First-principles data

| Compound | Symmetry | Method | Absorption cross section per unit volume of a small sphere in water from 400 to 700 nm [μm²/μm³] | Absorption cross section per unit volume of a small sphere in water from 700 to 1350 nm [μm²/μm³] |
|---|---|---|---|---|
| Tb-Au-Al compound TbAuAl | Pnma | r2SCAN meta-GGA | 22 | 5.6 |
| Ag-In-Bi compound Ag4InBi | F-43m | r2SCAN meta-GGA | 13 | 4.5 |
| indium titanium nitride (InTi3N2) | P63/mmc | r2SCAN meta-GGA | 17 | 4.1 |
| Sc-Os-Ga compound Sc2OsGa | P4/mmm | r2SCAN meta-GGA | 11 | 4.9 |
| BaAuSe2 | P4mm | r2SCAN+rVV10 | 23 | 9.1 |
| TiTa2Al2 | P4/mbm | r2SCAN meta-GGA | 14 | 6.5 |
| Sc-Pd-Ga compound ScPdGa | Pnma | r2SCAN meta-GGA | 20 | 7.2 |
| Zr6C4As | Cmcm | r2SCAN meta-GGA | 14 | 6.2 |
| calcium nickel gallium silicide (Ca2Ni4GaSi3) | P-4m2 | r2SCAN meta-GGA | 28 | 5.4 |
| Tl3BiPo | P21/m | r2SCAN+rVV10 | 11 | 2.9 |
| Ru5CuSi4 | P4/mmm | r2SCAN meta-GGA | 14 | 6.7 |
| CaMg2Pt | Pnma | r2SCAN meta-GGA | 30 | 4.5 |